Within r2SCAN-D4//ωB97X-D3(BJ), the gas-phase dissociative ionization e⁻ + AsEt → As + C2H5⁺ + 2 e⁻ (remark: not checked against measurements) is found to have a thermodynamic threshold (T = 0 K) of 10.46 eV. the Ru(10-15) surface reaction C4(star, ad) → CCC(ad) + C(ad) (star-C4: three bare carbon atoms around a fourth) was studied in RPBE//rev-vdW-DF2 (remark: not checked against measurements), where its energy of reaction with all species adsorbed separately equals -1.13 eV. Ge (Fd-3m) with N on 0.463% of the Ge sites (2.0×10²⁰ cm⁻³) (periodic array of neutral dopants, at the undoped r2SCAN lattice, no spin-orbit coupling, conduction band edge taken at L) was studied in r2SCAN (remark: not checked against measurements), where its valence-band shift ΔE_v relative to the undoped crystal, aligned at the host cores equals -0.024 eV, its remaining spectral weight at the top of the valence band equals 97 %, its N character of the VBM equals 0.6 %, its ΔE_CBM (doped minus undoped, host cores aligned) equals 0.025 eV, its spectral weight retained by the conduction band edge equals 88 % and its N-projected weight of the conduction-band edge equals 0.6 %. the gas-phase reaction Si(OMe)3(OPh) → Si(OMe)3 + OPh was studied in CCSD(T)//PBE0-D3(BJ) (remark: not checked against measurements), where its enthalpy of bond dissociation at 298 K equals 451.1 kJ mol⁻¹. Within PBEsol, an O vacancy in a sandwich of monoclinic HfO2(001) between Ti3AlC(001) electrodes (mixed Hf/Ti site (2 Hf, 1 Ti), 2.0 Å from the electrode's outermost plane at interface 1, 7.5×10¹³ cm⁻²) (remark: one site in one model) is found to have a number of electrons transferred from the defect to the electrode (Bader) of 0.19. a free-standing (-111) film of 6 cation layers cut from monoclinic (P21/c) HfO2 (bare, doped with 1 Al for Hf and 1 interstitial H per 44 Å² cell, dopants in the outermost cation layer) was studied in r2SCAN+rVV10 (remark: not checked against measurements), where its mean Al ECoN equals 4.9, its average nearest-neighbor bond length of Al equals 1.875 Å, its average Bader charge of Al equals 2.50 e, its minimum separation d_min between aluminum and hydrogen atoms equals 4.10 Å and its mean bond-vector change far from the dopant atoms equals 0.01 Å. The reaction O-H* + HfCl4 → O-HfCl3* + HCl at a full inhibitor layer of bis(dimethylamino)dimethylsilane (bound by SiMe2(NMe2)2 + H* → SiC4H12N* + C2H7N; 2.3 per nm²) on hydroxylated ZrO2(-111) in the monoclinic phase, with 4.5 bridging OH/nm² (cell footprint 1.33 nm²) was studied in r2SCAN+rVV10 (remark: not checked against measurements; a higher saddle may lie on the way; from a constrained structure, not a true saddle; the reference layer relaxed to a lower form; the true top may be higher), where its ΔE‡ relative to the separated reactants equals 2.21 eV, its transition-state energy relative to the adsorbed state equals 2.57 eV and its shift of the transition-state energy by the inhibitor, inhibited less uninhibited surface, each at its best site equals 4.57 eV. Within PBE0-D3(BJ), the gas-phase reaction Bi(OiPr)3 → BiH(OiPr)2 + Me2CO (remark: not checked against measurements) is found to have a one-step activation enthalpy at 298 K of 139.3 kJ mol⁻¹ and a ΔS‡ (298 K, 1 bar), one step of 7 J/(mol K). The reaction [CH2O]* + HfCl4 → Cl* + [CH2O]HfCl3* at a full inhibitor layer of trimethoxy(propyl)silane (bound by Si(nPr)(OMe)3 → SiC5H13O2* + CH2O* + ½ H2; 2.0 per nm²) on clean molybdenum (110) surface (1.54 nm² surface unit cell, gas-phase pressure of 10 Pa) was studied in transition-state theory on r2SCAN+rVV10 (remark: not checked against measurements; the product can fall back, so it assumes a further step that takes 1 s; with estimated vibrations), where its lg(r_net / s⁻¹) per site, competing pathways excluded, T = 150 °C equals -5.2, its lg(r_net / s⁻¹) per site, competing pathways excluded, T = 250 °C equals -5.7 and its lg(r_net / s⁻¹) per site, competing pathways excluded, T = 350 °C equals -6.9. Within harmonic transition-state theory on RPBE//rev-vdW-DF2, the bond scission of adsorbed CoH(PF3)3 that gives CoH(PF3)2* and PF3* on the Si-terminated (111) surface of CoSi2 is found to have a log10 k_f(200 °C) in s⁻¹ of 6.0, a log10 k_f(300 °C) in s⁻¹ of 7.4, a log10 k_f(400 °C) in s⁻¹ of 8.4 and a log₁₀(k_−1/s⁻¹), reverse step, per site with θ = 1 for each reacting adsorbate, T = 300 °C of -0.6. the aqueous reaction with reactants SiHF2(SiH3) and H2O2 and products SiHF2(OSiH3) and H2O (in pure water, 1 M undissociated molecules, continuum solvation only) was studied in ωB97M-V/C-PCM//B3LYP-D4 (remark: checked against only a few measurements), where its reaction Gibbs energy Δ_rG at 25 °C equals -554.6 kJ mol⁻¹. Within r2SCAN+rVV10//rev-vdW-DF2, Ti(NH3)I2(ads) → TiI2(ads) + NH3(ads) on mixed-terminated (N/Ti) TiN(100) (remark: this method puts whole depositions too far uphill) is found to have an energy of reaction with all species adsorbed separately of 0.11 eV.